Computed values

DFT-PBE predicts that InGa3B4O12 [R32] has an E_form of -2.07 eV atom⁻¹.
DFT-PBEsol predicts that caesium dichloroiodide (CsICl2) [R-3m] (+1.5% shear strain between [0001] and [1-100]) has a strain-induced change in total energy of 0.158 meV/atom and a shear stress component of 0.093 GPa.
SevenNet-l3i5 (machine-learned potential) predicts that IrPdGe [P-62m] has a lowest optical phonon frequency at Γ (imaginary shown as negative) of 59.30 cm⁻¹.
DFT-PBEsol predicts that Pb3Ti2SnO9 [P4mm] (-0.75% biaxial strain in the (001) plane) has a strain-induced change in total energy of 0.262 meV/atom and a ⟨σ∥⟩ (tension positive) of -0.543 GPa.
LAK predicts that GeSiO4 [P312] has a hole effective mass mh* harmonically averaged over directions of 2.141 m0.
DFT-PBEsol predicts that Hg4S3Se [P3m1] (remark: doubtful) has a G_Hill of 14.70 GPa, a Hill-averaged Young's modulus of 40.65 GPa, an elastic stiffness coefficient c11 of 77.91 GPa, an elastic stiffness coefficient c12 of 52.00 GPa, an elastic stiffness coefficient c13 of 41.70 GPa and an elastic stiffness coefficient c33 of 90.26 GPa.
SevenNet-0 (machine-learned potential) predicts that Cu2CdGeO4 [I4mm] (remark: without LO-TO splitting) has a highest phonon wavenumber at q = 0 (without LO–TO splitting) of 518 cm⁻¹.
DFT (LDA) predicts that CdAl2HfO6 [P-3m1] (+3% biaxial strain in the (0001) plane) has a strain-induced change in total energy of 14.22 meV/atom and a ⟨σ∥⟩ (tension positive) of 6.921 GPa.
SevenNet-0 (machine-learned potential) predicts that YLuSc2O6 [P-6m2] has a cell volume per atom of 13.6 Å^3/atom.
DFT (LDA) gives CdSnO2 [P4mm] (at 1.5 GPa) a calculated minimum vertical band gap of 0.909 eV.
optB88-vdW predicts that HfSnS2Te2 [P3m1] (-0.5% biaxial strain in the (0001) plane) has an electronic density of states near the Fermi level (within about 0.2 eV) of 0.279 states/eV per atom.
DFT (r2SCAN) predicts that HfZr3O8 [Cmmm] has an E_form of -3.77 eV atom⁻¹.
DFT-PBE gives AuCuSn8 [C222] (remark: doubtful) an electronic density of states near the Fermi level (within about 0.2 eV) of 0.487 states/eV per atom.
DFT-PBE gives Ta2VO6 [Cmmm] an electronic density of states near the Fermi level (within about 0.4 eV) of 0.393 states/eV per atom, a spin polarization around the Fermi energy of 48.22 %, a highest spin magnetic moment among all atomic sites of 2.010 Bohr magnetons and a relative energy vs. P42/mnm ordering of 29.02 meV/atom.
HSE06@PBE gives Zn4S2SeTe [Pmm2] (-1% biaxial strain in the (010) plane) a calculated minimum vertical band gap of 2.110 eV.
PET-OMAD-S (machine-learned potential) gives HgCdSTe [P3m1] (+0.75% uniaxial strain along [11-20]) a cell volume per atom of 29.6 Å^3/atom.